Within the Bethe-Salpeter equation (on r2SCAN's bands), barium platinum hydride (BaPtH4) [#71] is found to have a lowest singlet exciton binding energy from the Bethe–Salpeter equation of 0.321 eV, an E(first bright exciton) − E(S1) of 0.000 meV, a total oscillator strength f_tot of the first bright exciton of 2.43 per nm³ and an oscillator strength of the first bright exciton along its strongest polarization direction of 7.3 per nm³.

cesium copper selenide (CsCu3Se2) [#164] was studied in the Bethe-Salpeter equation (on r2SCAN's bands), where its lowest singlet exciton binding energy from the Bethe–Salpeter equation equals 0.506 eV, its E(first bright exciton) − E(S1) equals 0.000 meV, its total oscillator strength f_tot of the first bright exciton equals 3.03 per nm³, its oscillator strength of the first bright exciton along its strongest polarization direction equals 4.5 per nm³ and its energy of the lowest singlet exciton relative to the lowest triplet equals 64.6 meV.

Within the Bethe-Salpeter equation (on r2SCAN's bands), B1 HRb is found to have a lowest singlet exciton binding energy from the Bethe–Salpeter equation of 0.837 eV, an E(first bright exciton) − E(S1) of 0.000 meV, an energy of the first non-dark singlet exciton relative to the lowest singlet of 0.000 meV, a total oscillator strength f_tot of the first bright exciton of 6.73 per nm³ and an oscillator strength of the first bright exciton along its strongest polarization direction of 6.7 per nm³.

Within the Bethe-Salpeter equation (on r2SCAN's bands), AsBr6Y [#146] is found to have a lowest singlet exciton binding energy from the Bethe–Salpeter equation of 0.777 eV, an E(first bright exciton) − E(S1) of 0.000 meV, a total oscillator strength f_tot of the first bright exciton of 4.88 per nm³, an oscillator strength of the first bright exciton along its strongest polarization direction of 7.3 per nm³ and an energy of the lowest singlet exciton relative to the lowest triplet of 794.5 meV.